formula & symmetry & system & functional & remark & result \\
\hline
In-Ga-Zn oxide (amorphous, 3:2:1 metal atomic ratio) & - & Ga atom (neighbours O at 1.83, 1.89, 1.95 and 2.08 Å; H at 1.79 Å; nearest metal In at 3.06 Å; 1.79 Å from the defect) at an O vacancy holding one H (charge +1; as H on metal; the missing O was bonded to 1 In, 1 Ga and 1 Zn; nearest metals Ga at 1.8 Å, In at 2.1 Å, Zn at 2.3 Å, Ga at 3.1 Å and In at 3.7 Å) & LAK ΔSCF on r2SCAN geometries & not checked against measurements; a learned potential made the glass; without the cell's charged background, about 0.2 eV higher per unit of positive charge & ΔEB(Ga 2p) with respect to the pristine-film Ga average 0.46 eV \\
gaseous RuH(C6H6)F & - & - & ωB97X-D3(BJ) & - & permanent dipole moment 5.82 D \\
AlN(101̄0) with one NH₂ on each top Al and one H on each top N, after 1.1 NH₂ per nm² are replaced by Br & - & cell area 0.93 nm² & r2SCAN+rVV10 & - & average Bader charge on added Br atoms coordinated to 1 Al -0.80 e; average Br–Al distance for added Br with 1 bonded Al neighbours 2.353 Å \\
IrSi & Pnma & F migration by the interstitial mechanism, at rest F takes a site of Si and pushes that atom out, in the slowest direction, along [001] & RPBE + harmonic transition-state theory on rescaled r2SCAN geometries and vibrations & not checked against measurements; the barrier along one axis is at rougher settings; one hop wasn't confirmed by a DFT saddle, so a barrier may be higher; most of the impurity would be trapped at vacancies, so a measured diffusivity would be lower & log10 diffusivity (m²/s, T = 100 °C) -21.8; log10 diffusivity (m²/s, T = 400 °C) -14.8; log10 diffusivity (m²/s, T = 800 °C) -11.6; activation energy for diffusion from the Arrhenius slope at 400 °C 1.17 eV; base-10 logarithm of the Arrhenius prefactor for diffusion in m²/s at 400 °C -6.1 \\